CaFe₂C₂ (I4/mmm), under 6 GPa
functional: DFT-PBEsol
atomic volume: 11.1 Å3/atom

Ba4SbTe2I (I4/mmm)
functional: DFT-PBEsol
atomic volume: 42.6 Å3/atom